Computed values

ZnSn3O4 (I4mm), 2D sheet, 2 layers | r²SCAN+D3(BJ) | mean nearest-neighbour (NN) spacing 2.072 Å | out-of-plane distance between the outermost atoms 6.962 Å | average spacing between adjacent layers 4.647 Å
Ti2NCl(11-20) (P-6m2), 9.0 Å film | DFT-PBE | mean nearest-neighbour (NN) spacing 2.172 Å | film thickness measured between the outermost atomic centers 8.856 Å | smallest interatomic separation 1.971 Å
NbIr3, slab cut parallel to the (111) plane, about 9 Å thick, with Ni for the outermost Ir | DFT-PBE | mean nearest-neighbour (NN) spacing 2.540 Å | out-of-plane distance between the outermost atoms 6.459 Å | nearest-neighbor distance between a substituted site and the rest of the film 2.485 Å
HfZrS2Se2 (Cm), sheet, 1 layer | r²SCAN+D3(BJ) | mean nearest-neighbour (NN) spacing 2.584 Å | out-of-plane distance between the outermost atoms 3.001 Å | cell parameter a 3.713 Å | lattice parameter b 6.427 Å
InAlNSb (R3m), (11-20) surface, 5.9 Å film | DFT-PBE | mean nearest-neighbour (NN) spacing 2.121 Å | film thickness measured between the outermost atomic centers 4.995 Å | smallest interatomic separation 1.802 Å
MgSiO3(001) (C2/m), 22.1 Å film | DFT-PBEsol | mean nearest-neighbour (NN) spacing 1.701 Å | film thickness measured between the outermost atomic centers 20.96 Å | smallest interatomic separation 1.589 Å
InGaPAs, (11-20) film, about 8 Å thick (on the ordered crystal's own axes), with Sb for the outermost As | DFT-PBEsol | mean nearest-neighbour (NN) spacing 2.443 Å | out-of-plane distance between the outermost atoms 7.547 Å | nearest-neighbor distance between a substituted site and the rest of the film 2.613 Å
TiCu (P-6m2), (11-20) surface, 4.1 Å film | DFT-PBE | mean nearest-neighbour (NN) spacing 2.604 Å | film thickness measured between the outermost atomic centers 2.626 Å | smallest interatomic separation 2.528 Å